r²SCAN+rVV10 run on β-Si3N4(0001) with 6.0 NH2 and 6.0 NH per nm², loss peak (mostly the bend of NH bonded to two Si) in the infrared difference spectrum (after less before, reacting groups only, field normal to the surface, 20 cm-1 line width) of the step N-H* + MoCl5 → N-MoCl4* + HCl, 1.5 nm² cell (remark: such values missed their lab check in r2SCAN+rVV10; the product may have lower forms) finished: harmonic wavenumber = 1226 1/cm